When the (110) surface of ZrSiO4 [I41/amd] (9.4 Å film) is calculated with RPBE (remark: doubtful: it includes the strain energy of another functional's geometry), the surface energy is 0.99 J m⁻².
When a strontium nitride fluoride(11-20) slab [R-3m] (5.7 Å thick) is calculated with PBE, the EA is 2.38 eV.
When an indium dopant on a silicon site (site 1 of 5) in GeSi<sub>5</sub>C<sub>5</sub>Sn [P3m1] (1/15 substitution) is calculated with PBEsol, the substitutional energy is 1.28 eV.
When the (001) surface of WGe [P213] (12.5 Å film) is calculated with r2SCAN, the near-Fermi-level density of states (DOS, window half-width ≈ 0.2 eV) is 0.513 states/eV per atom.
We ran PBE on the (001) surface of KNaTe [Pnma] (4.7 Å film) and found that its average nearest-neighbor distance ⟨d<sub>NN</sub>⟩ is 3.141 Å, its z<sub>max</sub> − z<sub>min</sub> of the slab's atomic positions is 3.374 Å and its closest atom–atom distance is 3.026 Å.
We ran HSE06 on Se substituting for Cl (site 1 of 2) in Na4Cl3Br [Immm] (under -0.75% of biaxial strain in the (100) plane, 8.33% Se) and found that its calculated largest spacing between adjacent energy levels near the Fermi level is 3.000 eV, its calculated E<sub>LUMO</sub> − E<sub>HOMO</sub> is 1.263 eV, its cell spin magnetic moment is 1 Bohr magnetons and its maximum local spin moment is 0.509 Bohr magnetons.
We ran PBEsol on a fluorine dopant on an oxygen site in titania [Fd-3m] (1/16 substitution) and found that its unit-cell parameter a is 8.384 Å, its mean dopant–neighbour distance over the 2 closest atoms is 1.934 Å and its per-atom volume change ΔV/V<sub>0</sub> is 1.443 %.
When Cu<sub>2</sub>InScO<sub>4</sub> [P2/m] is calculated with PBEsol, the unit-cell parameter a is 5.648 Å, the length of lattice vector b is 3.248 Å and the unit-cell parameter c is 5.997 Å.
We ran PBE on a neutral arsenic-on-gallium antisite defect (site 2 of 2) in InGa<sub>2</sub>As<sub>3</sub> [P3m1] (24 atoms per supercell) and found that its avg. 1NN radial relaxation around the defect (+ outward, − inward) is 0.072 Å and its max. displacement of host atoms is 0.099 Å.
We ran PBEsol on MgCdSTe [Pmm2] and found that its orientationally averaged effective hole mass (harmonic average) is 0.363 m₀.
We ran PBEsol on a LiScS<sub>2</sub>(11-20) slab [P-6m2] (8.7 Å thick) and found that its VBM depth below vacuum is 5.12 eV.
When Nb<sub>2</sub>W<sub>2</sub>Se<sub>7</sub>Te [Cm] is calculated with PBE+D3(BJ) (remark: doubtful), the near-Fermi-level density of states (DOS, window half-width ≈ 0.4 eV) is 0.466 states/eV per atom.
When a monoclinic hafnium dioxide(001) slab [P2<sub>1</sub>/c] (10.5 Å thick) is calculated with HSE06@PBE, the EA is 2.35 eV. In the lab, HfO2 (phase not stated) shows an electron affinity of 2.5 eV.
We ran optB88-vdW on a Ti<sub>2</sub>HfCN<sub>2</sub>(010) slab [Imm2] (8.7 Å thick) and found that its near-Fermi-level density of states (DOS, window half-width ≈ 0.2 eV) is 0.312 states/eV per atom.
We ran PBEsol on an indium dopant on a tin site in SnSi<sub>3</sub>O<sub>8</sub> [Immm] (1/4 substitution) and found that its calculated largest spacing between adjacent energy levels near the Fermi level is 3.598 eV and its calculated E<sub>LUMO</sub> − E<sub>HOMO</sub> is 0.000 eV.
When a sheet of Sb2S3 is calculated with PBE, the VBM depth below vacuum is 5.48 eV.
We ran LDA on a germanium-III(001) slab (7.0 Å layer with hydrogen surface passivation) and found that its calculated minimum direct band gap is 1.620 eV.
When Ti<sub>7</sub>NbC<sub>4</sub> [R3m] is calculated with PBEsol (remark: doubtful: it includes the strain energy of another functional's geometry), the enthalpy of formation is -0.68 eV atom⁻¹.
When the (010) surface of Bi3SbSeTe5 [Cm] (8.6 Å film) is calculated with PBEsol, the surface energy is 0.41 J m⁻².
When a PtPdGeSi(100) slab [Pmn2<sub>1</sub>] (5.4 Å thick) is calculated with PET-MAD-S 1.6 (machine-learned potential), the surface energy is 1.36 J m⁻².
We ran LAK on a GaAl<sub>2</sub>PAs<sub>2</sub>(010) slab [Imm2] (18.0 Å thick) and found that its VBM depth below vacuum is 5.63 eV.
When a Sn<sub>2</sub>SiGe<sub>3</sub>(010) slab [Cm] (4.2 Å layer with hydrogen surface passivation) is calculated with PBE+D3(BJ), the EA is 3.13 eV.
When an iron dopant on a cobalt site in Ir<sub>2</sub>CoAl [P-3m1] (1/8 substitution) is calculated with PBE, the unit-cell parameter a is 2.762 Å, the unit-cell parameter c is 8.265 Å, the mean dopant–neighbour distance over the 12 closest atoms is 2.695 Å and the per-atom volume change ΔV/V<sub>0</sub> is 0.203 %.
We ran MACE-MPA-0 (machine-learned potential) on Sn<sub>2</sub>SiGeO<sub>8</sub> [P1] and found that its polycrystalline shear modulus in the Voigt-Reuss-Hill approximation is 16.10 GPa, its VRH Young's modulus is 37.05 GPa, its highest Γ-point phonon frequency of the simulation cell is 957.1 cm-1, its Poisson's ratio (Hill) is 0.150, its isotropic aggregate V<sub>P</sub> is 3.364 km/s and its shear sound speed (polycrystalline) is 2.158 km/s.